First-principles data

Task: estimate the DFT (PBEsol) result for a nanosheet of germanium disulfide.
Answer: valence band maximum below the vacuum level 5.58 eV